Q: What does r²SCAN molecular dynamics give for the recoil ejection of Al(OH) from the surface of hydroxylated α-Al2O3(1-102), with 4.1 terminal OH and 4.1 bridging OH per nm² (recoil: 20.88 eV to whole Al(OH), direction: outward normal, Al-O bonds to surface: 5, depth of group's Al below highest atom: 2.26 Å, cell: 1.22 nm², temperature: 0 K, one trajectory)?
A: The vertical displacement of Al(OH) at 53.32 fs is 3.52 angstrom, the vertical displacement of Al(OH) at 65.32 fs is 4.00 angstrom, the vertical displacement of Al(OH) at 80.32 fs is 4.54 angstrom and the vertical displacement of Al(OH) at 95.32 fs is 5.04 angstrom.